r2SCAN+rVV10 predicts that C₅FeO₅ [C2/c] (ε_biax = -2% in the (001) plane) has an energy relative to the unstrained cell of 0.768 meV/atom and a mean in-plane stress, positive in tension of -0.448 GPa.